With r2SCAN ΔSCF on r2SCAN+rVV10 geometries, we obtain for a Cl atom (bonded to In of the surface) of reacted HCl (split into Cl (on In) and H (on O)) on fluorinated (111) face of bixbyite-structured In₂O₃ carrying 3.4 bridging fluorine atoms per square nanometer (coverage 0.56 per nm²) (remark: its lab check passed, but had no case like this; other products may be lower) a Cl 2p3/2 binding energy (referenced to the vacuum level of the adsorbate-free surface, calibrated to one measured line) of 203.92 eV.
With r2SCAN ΔSCF on r2SCAN+rVV10 geometries, we obtain for a Cl atom (in Cl3Zr; bonded to Zr; one of 2 alike) of the adsorbed product of the step O-H* + ZrCl4 → O-ZrCl3* + HCl on amorphous HfO₂ with 6.7 OH groups/nm² (coverage 0.84 per nm²) (remark: its lab check passed, but had no case like this; one small patch, and a learned potential made the glass; the product may have lower forms) a Cl 2p3/2 binding energy (referenced to the vacuum level of the adsorbate-free surface, calibrated to one measured line) of 203.04 eV.
With r2SCAN ΔSCF on r2SCAN+rVV10 geometries, we obtain for a Cl atom (bonded to Si, and to Zr of the surface; Cl-Si 2.20 Å, Cl-surface Zr 2.71 Å) of intact adsorbed SiHCl3 on bare monoclinic-phase ZrO₂ (-111) substrate (coverage 0.75 per nm²) (remark: its lab check passed, but had no case like this; at best metastable, as a reacted form is lower) a Cl 2p3/2 binding energy (referenced to the vacuum level of the adsorbate-free surface, calibrated to one measured line) of 204.51 eV.
With r2SCAN ΔSCF on r2SCAN+rVV10 geometries, we obtain for a Cl atom (in BCl2; bonded to B, and to Zn of the surface) of reacted BCl3 (split into BCl2 (on O and Zn) and Cl (on Zn)) on wurtzite (B4) ZnO with a bare (10-10) surface (coverage 0.75 per nm²) (remark: its lab check passed, but had no case like this; other products may be lower) a Cl 2p3/2 binding energy (referenced to the vacuum level of the adsorbate-free surface, calibrated to one measured line) of 206.01 eV.